Computed values

With r2SCAN+rVV10, we obtain for FrPbI3 (#62) a formation energy of -1.1 eV/atom.